{"compound": "Ba2Co9O14", "space_group": "R-3", "method": "r²SCAN+U", "minimum Co–O interatomic distance [Å]": 1.91, "minimum Ba–O interatomic distance [Å]": 2.84}
{"compound": "Cs3Ge2Br5Cl2", "space_group": "I4/mmm", "method": "r²SCAN+rVV10", "minimum Ge–Cl interatomic distance [Å]": 2.58, "minimum Ge–Br interatomic distance [Å]": 2.74, "minimum Cs–Cl interatomic distance [Å]": 3.42, "minimum Cs–Br interatomic distance [Å]": 3.66}